Simulation summary

With RPBE//rev-vdW-DF2, we obtain for Mo((CH3)3CN)2Cl2 adsorbed on Mo(110) precovered with 9.1 O per nm² (1.75 nm² cell) (remark: the same calculation in rev-vdW-DF2 missed its lab check on clean surfaces; an adsorbed state may be short-lived; it may split as it lands) an adsorbate binding energy (negative = attractive) of -0.43 eV and a change in adsorbate binding energy from the clean surface (positive = weakened, negative = strengthened) of 1.89 eV.

Calculations on SiH₃SiH₂SiH₂* on N(CH₃)₂-precovered Si-terminated t-MoSi₂(112) (4.0 N(CH₃)₂ per nm²) (cell cross-section 1.24 nm^2) with r2SCAN+rVV10//rev-vdW-DF2 (remark: the same calculation in rev-vdW-DF2 missed its lab check on clean surfaces) yield an E_form using SiH₄ gas and H₂ gas as references of -0.41 eV and a change in adsorbate binding energy from the clean surface (positive = weakened, negative = strengthened) of 0.64 eV.

With r2SCAN on rescaled PBEsol geometries, we obtain for a suspended (111)-oriented film, 0.4 nm in thickness, of cubic Ni in Fm3̄m (2-monolayer film, J ∥ [12̄1], 300 K) (remark: not checked against measurements) a Sharvin conductance per width G_Sh/W at a Fermi-level offset of -0.2 eV of 6.96 G₀/nm, a Sharvin conductance per width G_Sh/W at a Fermi-level offset of -0.1 eV of 7.35 G₀/nm, a Sharvin conductance per width G_Sh/W at a Fermi-level offset of +0.1 eV of 8.40 G₀/nm and a Sharvin conductance per width G_Sh/W at a Fermi-level offset of +0.2 eV of 9.03 G₀/nm.

Calculations on the aqueous cleavage of the Si-C bond of Si(OSiH3)2(OH)-CH3 (a cluster model of a low-k organosilicate) by NH2O⁻ (3 further explicit waters, etchant at 1 mol/L, a second alternative to the lowest path found, associative path) with r2SCAN-D4/SMD//B3LYP-D4 (remark: this method missed its lab check) yield an activation free energy at 25 °C (largest rise from the reactants or any earlier minimum) of 142.9 kJ mol⁻¹.

Calculations on a single Al adatom on α-cristobalite SiO2(101) with 2.4 OSiMe3 and 2.4 OH per nm² (no reaction with the surface) with HSE06+D3(BJ)//r2SCAN+rVV10 (remark: the same calculation in r2SCAN+rVV10 missed its lab check; may include a change of the surface itself; an atom lies within the surface) yield a −E_ads, relative to the free atom (positive for stable adsorption) of 0.97 eV.

Calculations on the solution equilibrium [Ce(H₂O)₈]^3+ + C₃H₆NO₃^- <=> [Ce(C₃H₆NO₃)(H₂O)₆]^2+ + 2 H₂O with water as the solvent (ligand, in any protonation state: L-serinate) with LC-ωPBE-D3(BJ)/SMD//B3LYP-D4 with no outer waters (remark: the same calculation in ωB97M-V/SMD missed its lab check; the method's mean absolute error on like measurements is 10.4 log units) yield a log₁₀ K_bind (25 °C) of 11.5.

Calculations on a defect pair of a substitutional Ga impurity at the Al site and a substitutional C impurity at the O site in α-Al₂O₃ (charge +1, spin 1/2, about C1 symmetry, nucleus: Al with 6 O at 1.81 to 2.00 Å, 2.93 Å from the atom with the most spin) with r2SCAN on HSE06 geometries (remark: this charge is never the stable one) yield an e²qQ/h of ²⁷Al of 5.78 MHz and a Voronoi atomic spin population ρ of 0.006 electrons.

With r2SCAN+rVV10, we obtain for the reaction Ga-O + H2 → Ga-H + H-O of one molecule with one Ga-O bond in amorphous-phase Ga₂O₃ (at one 1.78 Å bond picked for a low transition state and for a low product, with the attacked Ga bonded to 4 O, and the leaving O to 2 Ga at an angle of 140° to the bond, with the molecule beside it, before it reacts) (remark: a learned potential made the glass) a Bader charge on the attacked Ga atom of 1.94 e, a q_Bader(leaving O) of -1.29 e, a Bader charge q of the attacking H from the incoming molecule of -0.02 e and a partial charge (Bader) on the transferred H of 0.01 e.

With r²SCAN, we obtain for a Zn atom (bonded to 4 O; 3.46 Å from the defect) at an O vacancy (charge +2; the missing O was bonded to 1 Ga and 3 Zn; nearest metals Zn at 2.3 Å, Zn at 2.4 Å, Zn at 2.5 Å, Ga at 3.1 Å and Zn at 3.4 Å) in a-GaZnO (Ga:Zn = 1:5) (remark: not checked against measurements; a learned potential made the glass; includes a lasting rearrangement of the glass; without the cell's charged background, about 0.2 eV higher per unit of positive charge; with the core hole its sign may differ) a Zn 1s XPS binding energy shift (initial-state approximation) referenced to the mean of all Zn sites in the defect-free film of 0.16 eV and an initial-state Zn 1s core-level shift (CLS) from the same atom's binding energy in the pristine structure of -0.12 eV.

With r2SCAN+rVV10, we obtain for anatase TiO₂ (101) (bulk I41/amd, free-standing slab, 6 cation layers) (2×1 cell, bare, 2 Al on Ti sites and 1 O vacancy per 39 Å² cell, dopants in the outermost cation layer) (remark: not checked against measurements) an average bond-vector distortion on doping, cation layer 1 counted from the dopant side of 0.40 angstrom, an average bond-vector distortion on doping, cation layer 2 counted from the dopant side of 0.08 angstrom, an average bond-vector distortion on doping, cation layer 3 counted from the dopant side of 0.03 angstrom, an average bond-vector distortion on doping, cation layer 4 counted from the dopant side of 0.01 angstrom, an average bond-vector distortion on doping, cation layer 5 counted from the dopant side of 0.01 angstrom and an average bond-vector distortion on doping, cation layer 6 counted from the dopant side of 0.00 angstrom.

Calculations on a W atom (in F5W; bonded to 5 F, and to O of the surface) of the adsorbed product of the step O-H* + WF6 → O-WF5* + HF on GaAs(110) slab with each top Ga terminated by a single OH and each top As by a single H (adsorption density 0.74 nm⁻²) with r2SCAN on r2SCAN+rVV10 geometries (remark: the surface is metastable, as it has a lower form; the product may have lower forms; less sure, as electrons probably drifted into a level that the hole pulls down) yield a final-state Bader charge of W, including the core-hole charge of 3.09 e and a Bader electrons gained by the adsorbate upon core-hole creation (overestimates the charge transfer) of 0.79.

With DD-RSH-CAM, we obtain for a substitutional F impurity at the P site in cubic ordered Ga₀.₂₅Al₀.₇₅P in P4̄3m (ordered alloy) a distance between F and its nearest neighbor Al in the +2 charge state of 1.89 angstrom, a F off-site displacement, q = +2 of 0.83 angstrom, a distance between F and its nearest neighbor Al in the 0 charge state of 1.85 angstrom, a F off-site displacement, q = 0 of 1.23 angstrom, a distance between F and its nearest neighbor Al in the -2 charge state of 1.74 angstrom and a F off-site displacement, q = -2 of 1.36 angstrom.

Calculations on a hydroxyl's O at interstitial H (charge +1) in amorphous In-Ga-Zn oxide (In:Ga:Zn = 1:3:2) with r2SCAN with half a core hole (remark: such values missed their lab check; a learned potential made the glass; some sites include a lasting rearrangement of the glass) yield an average defect-induced shift in the absorption onset of the O K edge, same atom with and without the defect, for the 4 absorbing sites bonded to 1 In, 1 Ga and 1 Zn of 1.86 eV, an E_onset(defect) − E_onset(defect-free) for the O K edge of the same atom, averaged over the 3 sites bound to 1 In and 1 Zn of 2.02 eV, an E_onset(defect) − E_onset(defect-free) for the O K edge of the same atom, averaged over the 5 sites bound to 1 In and 2 Zn of 2.12 eV, a shift in the centre of gravity of the O K-edge absorption with respect to the same atom in the absence of the defect, mean across 35 sites of 1.30 eV, an O K-edge absorption centroid shift relative to the same atom without the defect, minimum over 35 sites of 0.70 eV and an O K-edge absorption centroid shift relative to the same atom without the defect, maximum over 35 sites of 1.96 eV.

With ωB97X-D3(BJ), we obtain for the reactant adduct in the vapor-phase ligand-exchange step HfH₂F₂ + AlH₃ → HfH₃F + AlH₂F (spin-zero state) a scissile Hf–F bond distance of 1.91 angstrom, a Mayer bond order of the reaction's scissile Hf–F bond of 1.02, a scissile Al–H bond distance of 1.70 angstrom, a Mayer bond order of the reaction's scissile Al–H bond of 0.55, a hafnium–hydrogen distance for the bond that the reaction forms of 2.06 angstrom and a hafnium-hydrogen bond order from Mayer analysis for the bond that the reaction forms of 0.40.

Calculations on polar orthorhombic (Pca21) Hf0.5Zr0.5O2 with Er on 6.25% of the cation sites and compensating vacancies on 1.56% of the O sites ((001) film at -2% biaxial strain, one quasi-random Hf15Zr15Er2O63 cell, uniform polarization reversal with oxygen crossing the cation planes, through Pbcm) with DFT-LDA (remark: not checked against measurements) yield a barrier height for polarization switching of 131.7 meV per formula unit, an E_reversed − E_initial (dopants fixed in place) of 2.3 meV per formula unit and a c-axis spontaneous polarization, half the polarization change on switching of 66.9 μC/cm2.

With CCSD(T)//ωB97X-D3(BJ), we obtain for the gas-phase ion-pair formation e⁻ + InCl2(SMe) → InCl2⁻ + SMe⁺ (rearranged) + e⁻ (remark: not checked against measurements) a reaction threshold energy from thermochemistry at 0 K of 7.35 eV.

Calculations on O3 adsorbed on Rh(111) precovered with 1.9 (MeCp) per nm² (1.57 nm² cell) with r2SCAN+rVV10//rev-vdW-DF2 (remark: the same calculation in rev-vdW-DF2 missed its lab check on clean surfaces; an adsorbed state may be short-lived; it may split as it lands; the slab's lower magnetic state isn't used) yield an adsorbate binding energy (negative = attractive) of -3.38 eV.

Calculations on a defect pair of a substitutional Fe impurity at the Ga site and a substitutional As impurity at the N site in wurtzite GaN in P6₃mc (charge 0, spin 5/2, about C3v symmetry, nucleus: N with 3 Ga at 1.94 Å and 1 Fe at 1.95 Å, 1.95 Å from the atom with the most spin, mean of 3 alike) with r2SCAN on HSE06 geometries (remark: in a test radical the isotropic part was over 25% off the all-electron value) yield an isotropic hyperfine parameter A_iso of ¹⁴N of 5.54 MHz and a ¹⁴N anisotropic hyperfine constant b (A∥ = a + 2b) of 0.95 MHz.

Calculations on gaseous VF4 (name: vanadium tetrafluoride) with G0W0@ωB97X-D3(BJ)//ωB97X-D3(BJ) (remark: not checked against measurements; a structure keeps a stray imaginary mode) yield an ionization energy of occupied level 7, counted from the highest, degenerate levels grouped of 37.1 eV.

Calculations on a surface O atom (bonded to 3 Hf, and to Cl of the adsorbate; 0.5 Å below the adsorbate-free surface's top heavy atom) beside intact adsorbed ClF3 on clean monoclinic HfO₂(1̄11) surface (adsorption density 0.76 nm⁻²) with r2SCAN ΔSCF on r2SCAN+rVV10 geometries (remark: its lab check passed, but had no case like this; at best metastable, as a reacted form is lower) yield an O 1s BE (vs. E_vac of the adsorbate-free surface, one-point calibration to experiment) of 536.27 eV, an O 1s CLS relative to the substrate component of 0.79 eV, an initial-state component of the O 1s binding energy shift with respect to the substrate line of 0.97 eV and a final-state relaxation term in BE(O 1s) − BE(substrate O 1s) of -0.18 eV.

Calculations on the reaction 2 HfSi(s) + SiH2Cl2(g) → 3/2 HfSi2(s) + 1/2 HfCl4(g) + H2(g) with rev-vdW-DF2 (remark: this method missed its lab check, putting depositions too far uphill) yield an electronic energy of reaction of -0.73 eV, a Gibbs free energy of reaction at 200 °C and 1 bar partial pressure of each gas of -1.00 eV, a Gibbs free energy of reaction at 300 °C and 1 bar partial pressure of each gas of -1.05 eV and a Gibbs free energy of reaction at 400 °C and 1 bar partial pressure of each gas of -1.10 eV.

Calculations on a substitutional Bi impurity at the Sb site in tetragonal ordered Ga₀.₅Al₀.₅Sb in P4̄m2 (ordered alloy) with r2SCAN+rVV10 with HSE06 band edges yield an only stable charge state q of 0.00 e.

With LAK on r2SCAN geometries, we obtain for an O atom (neighbours Zn at 1.90 Å (which has 4 O), Zn at 1.91 Å (4 O), Zn at 1.92 Å (4 O); 2.16 Å from the defect) at an O vacancy (charge 0; the missing O was bonded to 2 In and 2 Zn; nearest metals Zn at 2.1 Å, Zn at 2.2 Å, In at 2.3 Å, In at 2.6 Å and Zn at 3.3 Å) in a-InZnO (In:Zn = 1:2) (remark: such values missed their lab check; a learned potential made the glass) a ¹⁷O C_Q of 4.31 MHz and an electric field gradient asymmetry parameter of 0.22.

Calculations on the aqueous conversion of CH₃C(O)OOH + Si(OH)₃(Ge(GeH₃)₃) into CH₃COOH + Si(OH)₃(OGe(GeH₃)₃) (1 molar in pure water, molecules treated as undissociated, explicit solvent omitted) with LC-ωPBE-D3(BJ)/SMD//B3LYP-D4 (remark: checked against only a few measurements) yield a reaction free energy at 25 °C of -446.8 kJ mol⁻¹.

With r2SCAN on PBEsol geometries, we obtain for Re_W at a ⟨100⟩-type edge dislocation in cubic W in Im3̄m (b = ⟨100⟩, line direction ⟨011⟩, slip plane (011), defect spacing of 8.9 Å along the line) (remark: this method missed its lab check) a binding energy to the dislocation (positive = attractive) of 0.80 eV.

Calculations on V_O–Cl complex near the a-Al₂O₃/a-SiO₂ interface (z = 1.2 Å into amorphous Al₂O₃, with z = 0 at interface 1) with HISS (remark: one site in one model; includes a wider rearrangement of the stack; not checked against measurements) yield a binding energy of Cl relative to a free Cl atom (positive if bound), charge state +1 before and after binding of 4.32 eV, a binding energy of Cl relative to a free Cl atom (positive if bound), charge state 0 before and after binding of 3.09 eV and an energy gain on capture of a free Cl atom (positive if bound), Fermi level at the a-Al₂O₃ conduction band minimum of 4.37 eV.

With r2SCAN+rVV10//rev-vdW-DF2, we obtain for the reaction Ti(N(CH3)2)2Cl2* + Si* → Ti(N(CH3)2)2Cl* + SiCl* on Si-terminated C49-TiSi2(021) (axes a < c < b) (remark: the same calculation in rev-vdW-DF2 missed its lab check) an energy barrier measured from the isolated adsorbed reactants of 0.61 eV.

Calculations on the reaction HCOOH* → CHOH* + O* on Ru(0001) precovered with 3.1 Me-amd per nm² (1.59 nm² cell, Me-amd: N,N'-dimethylacetamidinate) with optB88-vdW//rev-vdW-DF2 (remark: the same calculation in rev-vdW-DF2 missed its lab check on clean surfaces' barriers; an adsorbed state may be short-lived) yield a reverse activation barrier from the separately adsorbed products of 1.38 eV.

Calculations on a defect pair of a substitutional Cl impurity at the C site and a C-on-Si antisite in 4H-SiC (4H polytype, charge +2, spin 1/2, on the hexagonal site of Si and the quasi-cubic site of C, about Cs symmetry, nucleus: Cl with 3 Si at 2.22 to 2.27 Å and 1 C at 2.53 Å, part of the defect, 2.53 Å from the atom with the most spin) with DD-PBE0 on HSE06 geometries (remark: the isotropic part lacks core polarization) yield a ³⁵Cl isotropic HFCC of 59.7 MHz and a b(³⁵Cl) (with A∥ = a + 2b) of 1.29 MHz.

With r2SCAN-D4/SMD//B3LYP-D4, we obtain for the H₃PO₄-promoted aqueous-phase hydrolysis of the Si-N linkage in the SiF₃-NHCH₃ cluster representing SiCN (3 added explicit waters, c(etchant) = 1 mol/L, along the associative path) (remark: this method missed its lab check) a ΔG_RC relative to isolated reactants (T = 25 °C) of 22.8 kJ mol⁻¹, a ΔG for forming the first intermediate, an adduct, from the separate reactants at 25 °C of -2.4 kJ mol⁻¹, a ΔG(separated reactants → TS2) at 25 °C with 2 H transfers in TS2 of 5.1 kJ mol⁻¹, a G_rel of intermediate 2 (adduct, 25 °C, reference: reactants at infinite separation) of -55.7 kJ mol⁻¹, a Gibbs energy of the third activated complex (Si-O bond forming) minus the summed Gibbs energies of the individual reactants at 25 °C of -31.6 kJ mol⁻¹ and a Gibbs energy of the third reaction intermediate (adduct) minus the summed Gibbs energies of the individual reactants at 25 °C of -68.0 kJ mol⁻¹.

With r2SCAN+rVV10, we obtain for individual Sc atom on a free-standing 1H-WSe₂ membrane with a hole of one W atom and the six Se atoms bonded to it (adsorbed state, relaxed) (remark: this method missed its lab check) a normal distance to the central plane of the 2D layer of 1.19 angstrom.

Calculations on B on N's site at the coherent twin boundary through the cations on (111) in HfN in Fm-3m with RPBE on r2SCAN geometries (remark: not checked against measurements; the reference site may not be converged) yield an E_seg at the site nearest the fault plane, negative for binding of 0.124 eV and a ΔE_seg (most favorable site near the fault, negative = segregation favored) of -0.035 eV.